Within r²SCAN, substitutional N on the As site at the As-core 90° Shockley partial in GaAs (gallium(III) arsenide) in F-43m, cubic (Burgers vector 1/6⟨112⟩, line along ⟨110⟩, glide plane (111), core structure: glide set, with the double-period reconstruction, one defect per 16.0 Å of line) is found to have a N nearest-neighbour distance at the dislocation core (q = 0) of 2.00 Å, a Löwdin Q(N), core site, charge state 0 of -0.73 e, a distance from the dislocation core center to the most stable site, q = 0 of 4.3 Å and an excess Voronoi volume of its most stable site in the clean dislocation core, for charge state 0 of -6.0 %.